First-principles data

formula	space group	functional	interband ε2 (0.5 eV)	interband ε2 (0.75 eV)	interband ε2 (1 eV)	interband ε2 (1.25 eV)	interband ε2 (1.5 eV)	interband ε2 (2 eV)
Y₂RuCu₃Ga₄	P4̄m2, tetragonal	DFT (r2SCAN)	79	75	42	30	23	14